Computed values

Q: What does r²SCAN give for Sr8Mn3N8 (space group C2/m)?
A: The E_f is -0.85 eV atom⁻¹.